{"compound": "SiTe2", "space_group": "P-3m1", "system": "(10-11) surface plane", "method": "vdW-DF-cx", "work function [eV]": 5.2}
{"compound": "C13Ti3W10", "space_group": "R-3m", "system": "(10-14) surface plane", "method": "DFT (r2SCAN)", "work function [eV]": 4.5}
{"compound": "Th2Rh12As7", "space_group": "P-3", "system": "(10-11) surface", "method": "DFT (r2SCAN)", "work function [eV]": 3.9}
{"compound": "AsGaGe4Ta3", "space_group": "C2", "system": "(201) surface plane", "method": "DFT (r2SCAN)", "work function [eV]": 4.5}
{"compound": "C5CrTa5W", "space_group": "I4mm", "system": "(110) surface plane, no spin", "method": "DFT (r2SCAN)", "work function [eV]": 4.0}
{"compound": "AlLiPt2", "space_group": "Fm-3m", "system": "(111) surface plane", "method": "r2SCAN+rVV10", "work function [eV]": 3.5}
{"compound": "Al3Co", "space_group": "Pnma", "system": "(011) surface plane, no spin", "method": "DFT (r2SCAN)", "work function [eV]": 4.2}
{"compound": "Hf9SeW4", "space_group": "P6_3/mmc", "system": "(10-10) surface plane", "method": "DFT (r2SCAN)", "work function [eV]": 3.4}